Ta6AlSn [Pm-3], on the lattice of Ta6AlGe | DFT-PBEsol | density of states within about 0.2 eV of the Fermi level: 1.263 states/eV per atom
YMoB$_4$ [P6/mmm, hexagonal] | optB88-vdW | density of states within about 0.2 eV of the Fermi level: 0.302 states/eV per atom
In$_2$GaNSb$_2$ [P3m1, trigonal], ε$_{biax}$ = -1.5% in the (11$\bar{2}$0) plane | OFR2 | density of states within about 0.2 eV of the Fermi level: 0.194 states/eV per atom
SrLa$_2$ [I4/mmm, tetragonal] | vdW-DF3-opt2 | density of states within about 0.2 eV of the Fermi level: 1.165 states/eV per atom | mean Fermi velocity: 2.889 10⁵ m/s
tantalum diarsenide [P6$_4$22, hexagonal] | optB88-vdW | density of states within about 0.2 eV of the Fermi level: 0.603 states/eV per atom
Y$_4$ZnAl$_3$ [P4/mmm, tetragonal] | rSCAN | density of states within about 0.2 eV of the Fermi level: 0.442 states/eV per atom
CuRh$_2$Pt [I4/mmm, tetragonal] | OFR2 (remark: doubtful: the average over energy may be far from the value at the Fermi level itself, and can even change the other way) | density of states within about 0.2 eV of the Fermi level: 1.051 states/eV per atom
Pd2InTi [P4/mmm] | HISS | density of states within about 0.2 eV of the Fermi level: 0.268 states/eV per atom | mean Fermi velocity: 6.091 10⁵ m/s
cesium ozonide [P2$_1$, monoclinic], same cell size and shape as RbO$_3$ | DFT-PBEsol | density of states within about 0.2 eV of the Fermi level: 0.991 states/eV per atom
ZrPd$_2$Cd [Fm$\bar{3}$m, cubic], same cell size and shape as ZrPd$_2$In | MS2 | density of states within about 0.2 eV of the Fermi level: 0.619 states/eV per atom | mean Fermi velocity: 5.171 10⁵ m/s
Rh2CuGa [Fm-3m] | r2SCAN+SOC | density of states within about 0.2 eV of the Fermi level: 0.930 states/eV per atom | mean Fermi velocity: 3.661 10⁵ m/s
Co2SnSi2 [P-3m1] | rSCAN | density of states within about 0.2 eV of the Fermi level: 0.345 states/eV per atom